{"formula": "Cu5Au7", "sg": "C2/m", "xc": "r²SCAN", "unscreened Drude plasma frequency ħω_p [eV]": 7.42, "minimum principal-axis bare plasma energy ħω_p,min [eV]": 7.09, "negative of the ratio of the real to the imaginary part of the permittivity at 633 nm": 1.2, "α_s (opaque sample) [%]": 22, "luminous transmittance of a 10 nm thick film [%]": 40, "width of the hyperbolic region [eV]": 0.00}